[HSE] wurtzite gallium nitride, S atom occupying a N lattice site adjacent to a Li atom occupying a Ga lattice site, charge +1, spin 1, about Cs symmetry, nucleus: N with 4 Ga at 1.94 to 1.96 Å, 3.0 Å from the atom with the most spin, mean of 2 alike: isotropic ¹⁴N hfcc = 1.61 MHz, dipolar hyperfine coupling T of ¹⁴N (A∥ = A_iso + 2T) = 1.23 MHz, ¹⁴N nuclear quadrupole coupling constant = 0.20 MHz, electric field gradient asymmetry parameter = 0.56, integrated spin magnetization in the atom's Voronoi volume = 0.043 electrons, Ns↑ − Ns↓ in the atom's PAW sphere = 0.002 electrons